Simulation summary

formula & case & functional & remark & result \\
\hline
amorphous In-Ga-O with In:Ga = 1:2 & O atom (bonded to 1 In and 2 Ga; 2.70 Å from the defect) at an O vacancy holding one H (charge +1; as H on metal; the missing O was bonded to 3 Ga; nearest metals Ga at 1.9 Å, Ga at 1.9 Å, Ga at 2.6 Å, In at 3.2 Å and Ga at 3.3 Å) & r²SCAN & not checked against measurements; a learned potential made the glass; without the cell's charged background, about 0.2 eV higher per unit of positive charge; with the core hole its sign may differ & initial-state O 1s binding-energy shift (relative to its element's mean in the defect-free film) -0.49 eV; initial-state O 1s binding-energy shift (relative to the same atom without the defect) -0.10 eV \\
W diffusion along the Σ3 (112)[1-10] symmetric tilt grain boundary in fcc Rh & - & PBEsol & the same calculation in r2SCAN missed its lab check & activation energy including any defect formation (along [1-10]) 3.03 eV; activation energy including any defect formation (along [11-1]) 3.12 eV; activation energy in the easiest direction minus the bulk's -1.41 eV; activation energy in the easiest direction minus the bulk's, plus the segregation energy -1.48 eV \\
siloxane-terminated α-quartz SiO$_{2}$(0001) surface & C atom (in C3H9Si; bonded to 3 H and Si; one of 3 alike) of the adsorbed product of the step SiMe3(NMe2) → SiMe3* + NMe2*, coverage 0.70 per nm² & r2SCAN ΔSCF on r2SCAN+rVV10 geometries & its lab check passed, but had no case like this; the product may have lower forms & core-level C 1s binding energy (from the vacuum level of the adsorbate-free surface, calibrated to one measured line) 289.55 eV \\
hydroxylated ($\bar{1}$11) surface of monoclinic HfO$_{2}$ with 2.3 terminal and 2.3 bridging OH groups per nm² & C atom (in C4H11O3Si; bonded to 2 H, O and C; one of 2 alike) of the adsorbed product of the step O-Si(OEt)3* + H2O → O-Si(OH)(OEt)2* + EtOH (earlier: Si(OEt)4 binds at O-H and loses OEt as EtOH), coverage 0.76 per nm² & HSE06 ΔSCF on r2SCAN+rVV10 geometries & not checked against measurements; the product may have lower forms & core-level C 1s binding-energy shift (relative to C bonded to 2 H, O and C in gaseous Si(OEt)4) -0.76 eV \\